First-principles data

formula & symmetry & case & method & remark & result \\
\hline
α-cristobalite SiO$_2$(101) surface with a single-silanol density of 4.9 nm⁻² & - & reaction O-SiCl3* + H2O → O-SiCl2(OH)* + HCl (co-reactant's ligand exchange; following O-H* + SiCl4 → O-SiCl3* + HCl; the grafted Si is bonded to one O of the surface), 1.63 nm² slab cell & r²SCAN+rVV10 & - & d_Si-O (new bond, final state) 1.62 Å; d_H-O (new bond, final state) 0.97 Å \\
alpha-quartz GeO2 & P3121 & W on Ge's site & HSE06 & - & distance between W and its nearest neighbor O in the +2 charge state 1.76 Å; W dopant offset from the lattice site at q = +2 0.02 Å; distance between W and its nearest neighbor O in the +1 charge state 1.82 Å; W dopant offset from the lattice site at q = +1 0.01 Å; distance between W and its nearest neighbor O in the 0 charge state 1.90 Å; W dopant offset from the lattice site at q = 0 0.06 Å \\
the reaction CH3CH2CHC* → CH3CHCHC* + H* on Al/Sc-terminated Al3Sc(111) & - & - & rev-vdW-DF2 & not checked against measurements & ΔE$_r$ (each adsorbed species calculated separately) 0.20 eV \\
bare α-Al2O3(0001) & - & C atom (in C2H5; bonded to 3 H and C) of reacted ZnEt2 (split into C2H5Zn (on O) and C2H5 (on Al)), coverage 0.73 per nm² & HSE06 ΔSCF on r²SCAN+rVV10 geometries & not checked against measurements; other products may be lower & core-level C 1s binding-energy shift (relative to C bonded to 3 H and C in gaseous ZnEt2) -1.42 eV \\
gaseous GaMe(NH2)2 & - & name: diamido(methyl)gallium & ωB97M-V//ωB97X-D3(BJ) & - & N 2p weight in the hole orbital created by vertical ionization 99 %; RMS radius of the vertically ionized orbital 1.9 Å \\
clean Ru(0001) surface & - & reaction MeSH → CH3S* + H* (by C-H scission; MeSH = methanethiol), lateral cell area: 1.01 nm² & rev-vdW-DF2//r²SCAN+rVV10 & r2SCAN+rVV10 missed its lab check on barriers & activation barrier from the adsorbed state 0.61 eV; energy of the transition state with respect to the separated reactants -0.96 eV \\
germanium & Fd-3m & (111)[11-2] shear at a constant hydrostatic pressure of 8 GPa, other stress components relaxed, stress and strain relative to the hydrostatic state & r²SCAN & - & lowest Christoffel eigenvalue ρv² over all propagation directions at 21% shear strain 6.2 GPa \\
aluminum nitride & P6$_3$mc & cleavage fracture along a (10-10) sheet of H_i defects, wurtzite structure, 12.95 H per nm² or 2 per primitive cell of the plane, neutral cell, cut between atomic planes 1.79 Å apart, with Al and N outermost on both sides, with H in the crystal before cleaving & r²SCAN & the guests' form in the crystal is probably only metastable & lower of the 2 different partial charges on hydrogen from Bader analysis -0.26 e; higher of the 2 distinct H Bader charges 0.08 e; closest H–H separation 0.737 Å; expansion perpendicular to the sheet 0.16 Å \\
MnP-type nickel monosilicide & - & vacancy-assisted diffusion of substitutional zirconium on nickel sites, path: the lowest for long-range travel along one line & r²SCAN & a rival form or path lies close; not checked against measurements & ΔV$_m$ (> 0 if the migration barrier rises under compression) 6.9 Å^3; strain derivative of the migration barrier for biaxial strain in the (001) plane (tensile positive) -185 meV/%; strain coefficient of the migration energy under uniaxial tension along [100] -172 meV/% \\
bare (101) surface of anatase TiO$_2$ & - & - & r²SCAN ΔSCF on r²SCAN+rVV10 geometries & its calibration, in a metal, may not carry over & vacuum-referenced Ti 2p3/2 XPS binding energy of the interior component at a depth of roughly 6 Å (calibrated to a single measured peak) 463.40 eV \\
bare p(2x2) Si(100) slab with buckled Si–Si dimers & - & band of the symmetric N-C stretch of CH3 bonded to N (mixed with the rock of CH3 bonded to N; Si-N stretch of N bonded to two C and Si; one mode per cell) at the reacting site after the step SiMe3(NMe2) → SiMe3* + NMe2*, lateral cell size 1.2 nm² & rev-vdW-DF2 & not checked against measurements; the product may have lower forms & out-of-plane IR intensity per cell 25 km/mol \\
H2 adsorbed on Si-terminated hexagonal MoSi2(10-11) & - & - & optB88-vdW//rev-vdW-DF2 & the same calculation in rev-vdW-DF2 missed its lab check & adsorption energy, with more negative values meaning stronger binding -0.08 eV \\